K3BiPu2Te6 in C2/m by r2SCAN+rVV10 => formation enthalpy -1.2 eV atom⁻¹
C15H13N3OS2 in P-1 by r2SCAN+rVV10 => formation enthalpy -0.1 eV atom⁻¹